Calculated properties

PBEsol run on CrB-type YSi, lanthanum dopant on an yttrium site, 1 out of 16 finished: substitutional energy = 0.58 eV
PBEsol run on tetragonal Ti3VFe4 [P4/mmm], molybdenum dopant on an iron site (8-fold site), 1 out of 16 finished: substitutional energy = 0.93 eV
r2SCAN run on tetragonal Mg4Zr5 [I4/mmm], neutral zirconium monovacancy (next to 6 Mg and 6 Zr), 27-atom supercell, Zr-rich conditions finished: defect formation enthalpy ΔHf = 1.72 eV
MVS run on tetragonal LaZn2Al2 [I4/mmm], mercury dopant on an aluminum site, 1 out of 10 finished: near-Fermi-level density of states (DOS, window half-width ≈ 0.4 eV) = 0.308 states/eV per atom
HSE06+D3(BJ) run on InGa5Se5S [Cm] finished: calculated width of the largest electronic gap close to EF = 1.793 eV, calculated highest occupied to lowest unoccupied eigenvalue gap = 1.793 eV
LDA run on orthorhombic Ti2F3I3 [Amm2] (remark: doubtful: it includes the strain energy of another functional's geometry) finished: formation energy from the elements = -2.20 eV per atom
HSE06 run on MgCd4O5 [I4/m] finished: formation energy from the elements = -1.35 eV per atom
r2SCAN run on Ir3PtGa4 [P4/mmm], neutral Ga-on-Pt antisite, 32-atom cell finished: average outward movement of the atoms coordinating the defect site = 0.054 Å, maximum atomic displacement in the host lattice = 0.200 Å
r2SCAN run on cubic Cu3NiTe4 [P-43m], phosphorus dopant on a tellurium site, 1 out of 16 finished: near-Fermi-level density of states (DOS, window half-width ≈ 0.4 eV) = 0.687 states/eV per atom
N12 run on TaAg2Cu [P4/mmm] finished: near-Fermi-level density of states (DOS, window half-width ≈ 0.4 eV) = 0.534 states/eV per atom
r2SCAN run on monoclinic CaPd4Au8 [C2/m], neutral calcium on the palladium site, 26-atom supercell, referenced to the pure elements finished: defect formation enthalpy ΔHf = -0.84 eV
PBEsol run on monoclinic LaZnAl [C2/m], neutral zinc on the aluminum site, 24-atom supercell, referenced to the pure elements finished: defect formation enthalpy ΔHf = 0.20 eV